Calculated properties

- WC-type MoC: r2SCAN total magnetic moment per atom 0.00 Bohr magnetons per atom
- KMn<sub>2</sub>Bi<sub>2</sub> (I4/mmm, No. 139): r2SCAN+rVV10 total magnetic moment per atom 0.00 Bohr magnetons per atom
- GeSb<sub>2</sub>B<sub>6</sub>N<sub>6</sub>Te (P3, No. 143): rev-vdW-DF2 total magnetic moment per atom 0.00 Bohr magnetons per atom
- Pt<sub>5</sub>SbSe<sub>3</sub> (P-1, No. 2): r2SCAN total magnetic moment per atom 0.00 Bohr magnetons per atom
- Fe3Al2Si3 (P-4n2): r2SCAN total magnetic moment per atom 0.00 Bohr magnetons per atom
- Mg<sub>7</sub>Sn<sub>2</sub>Bi<sub>2</sub> (R-3m, No. 166): r2SCAN total magnetic moment per atom 0.00 Bohr magnetons per atom
- MgBe<sub>3</sub>B<sub>2</sub>N<sub>2</sub> (R3m, No. 160): r2SCAN total magnetic moment per atom 0.00 Bohr magnetons per atom
- Cs<sub>4</sub>Ge<sub>4</sub>O<sub>6</sub>SeS<sub>3</sub> (R3m, No. 160): HSE06 total magnetic moment per atom 0.00 Bohr magnetons per atom
- Ti<sub>2</sub>Os<sub>2</sub>Ir<sub>2</sub>ZnSi (R-3m, No. 166): r2SCAN total magnetic moment per atom 0.00 Bohr magnetons per atom
- LaY<sub>3</sub>Rh<sub>3</sub>PtSbTe<sub>3</sub> (Amm2, No. 38): r2SCAN+rVV10 total magnetic moment per atom 0.00 Bohr magnetons per atom
- LaCoTeO<sub>6</sub> (P6<sub>3</sub>22, No. 182): r2SCAN total magnetic moment per atom 0.00 Bohr magnetons per atom
- CuTa<sub>2</sub>O<sub>6</sub> (P2<sub>1</sub>/c, No. 14): r2SCAN total magnetic moment per atom 0.00 Bohr magnetons per atom
- Li<sub>2</sub>CaAl (Fm-3m, No. 225): r2SCAN total magnetic moment per atom 0.00 Bohr magnetons per atom
- Na2ZnSnO4 (I-4): r2SCAN+rVV10 total magnetic moment per atom 0.00 Bohr magnetons per atom
- HfIr<sub>3</sub>H (R3m, No. 160): r2SCAN total magnetic moment per atom 0.00 Bohr magnetons per atom
- MgMnPd (P4/nmm, No. 129): r2SCAN total magnetic moment per atom 0.00 Bohr magnetons per atom